Calculated properties

Lu-for-W substitution in a freestanding 2H-phase WS2 monolayer | DFT-HSE06 (remark: such sites, shapes and spins missed their lab check) | Bader charge of the Lu atom in charge state -1: 1.75 e | total magnetic moment (spin only) in charge state -2: 1 μ_B | distance from Lu to the nearest S atom, charge state q = -2: 2.56 Å | Bader charge of the Lu atom in charge state -2: 1.73 e